Calculated properties

BaZnGa2In (I-4m2) / DFT-PBEsol / formation energy per atom: -0.40 eV atom⁻¹
LaRu2Zn2C (P4/mmm) / DFT-PBEsol / V/N: 15.4 Å³/atom